Simulation summary

ordered Hf0.25Ti0.75O2 (C222), F_O (site 1 of 3), substituted fraction x = 1/24 by DFT (PBEsol) (remark: doubtful) => total spin magnetic moment of the cell 0.333 Bohr magnetons, maximum site-projected spin moment 0.042 Bohr magnetons
KNa (Pm-3m) by DFT (PBE) => cell volume per atom 53.7 Å³/atom
Bi2Sb2S3Te3, P substituting for S (next to 3 Sb) in a sheet, 1 in 6 by hybrid DFT (HSE06) => theoretical largest eigenvalue gap in the neighborhood of the Fermi level 0.894 eV, theoretical energy gap between occupied and unoccupied states 0.000 eV
hcp Cs by DFT (PBE) => density of states N(E) averaged over approximately E_F ± 0.4 eV 1.226 states/eV per atom
TaMo3N4 (C2/m), W_Mo (site 1 of 2), dopant: W, 16.7% by DFT (r2SCAN) => density of states N(E) averaged over approximately E_F ± 0.4 eV 0.397 states/eV per atom
θ-Al2Cu (I4/mcm), (101) surface, 9.4 Å film by PBE+D4 => density of states N(E) averaged over approximately E_F ± 0.2 eV 0.380 states/eV per atom
BiSbSe3 (Pnma) by optB86b-vdW => theoretical energy band gap 0.88 eV
tetragonal rutile SnO2, (100) facet, 11.9 Å slab by DFT (PBEsol) => conduction band minimum below the vacuum level 6.61 eV [lab value: SnO2 (P42/mnm): electron affinity = 4.9 eV]
ordered NiGe0.25Si0.75 (Amm2) by DFT-LDA => density of states N(E) averaged over approximately E_F ± 0.4 eV 0.301 states/eV per atom
PrCoMnSi2 (I-4m2) by DFT (PBEsol) => cell volume per atom 14.8 Å³/atom
MnP-type NiSi (Pnma), (001) facet, 5.6 Å slab by DFT (PBEsol) => E_vac − E_F 4.40 eV [lab value: NiSi (Pnma): work function = 4.7 eV]
GaAl2P3, slab cut parallel to the (010) plane, ~12 Å slab cut parallel to {110} of the cubic parent structure, with Sb occupying the outermost P sites by PBE+D3 => valence band maximum below the vacuum level 4.17 eV
RbBe2BO3F2 (R32), neutral Be vacancy, 36-atom cell by DFT (r2SCAN) => mean outward displacement of first-shell atoms from the defect site 0.110 Å, largest host-atom relaxation distance 0.348 Å
Ge2Si3C3Sn2 (P3m1), C_Si^0 (site 3 of 3), calculated in a cell of 30 atoms by DFT (r2SCAN) => largest host-atom relaxation distance 0.298 Å
ordered Sn0.125Ge0.625Si0.25 (Cm) by RPBE => density of states N(E) averaged over approximately E_F ± 0.4 eV 0.034 states/eV per atom
TiSb2 (I4/mcm), (101) facet, 10.8 Å slab by DFT (PBEsol) => E_vac − E_F 4.25 eV
rock-salt HfN, P_N, substituted fraction x = 1/16 by DFT (PBE) => density of states N(E) averaged over approximately E_F ± 0.4 eV 0.304 states/eV per atom
GaGeTe (R-3m), sheet, 1 layer by hybrid DFT (HSE06) => valence band maximum below the vacuum level 5.36 eV
NbC, (001) film, about 9 Å thick by DFT (PBE) => E_vac − E_F 3.68 eV
PtNiGeSi (Pmn2_1), (100) facet, 5.3 Å slab by DFT (PBEsol) => surface energy σ 1.69 J m⁻²
Sn2SeS3 (R-3m) by HSE06@PBE => theoretical energy band gap 1.48 eV
MnCuInAl (P4mm) by SevenNet-0 (machine-learned potential) => isotropic shear modulus μ (Hill approximation) 17.75 GPa, Hill Young's modulus E_H 49.88 GPa, elastic modulus C11 115.8 GPa, elastic modulus C12 72.46 GPa, elastic modulus C13 76.90 GPa, elastic modulus C33 102.4 GPa
La3Ag2Au2Sn4 (Imm2) by PET-MAD-S 1.6 (machine-learned potential) => cell volume per atom 25.2 Å³/atom
La4N3HF2 (Pm) by DFT (PBE) (remark: doubtful: it includes the strain energy of another functional's geometry) => alloy formation enthalpy from the P2/m parent compounds La4N3F3 and La4N3H3 -1.382 meV/atom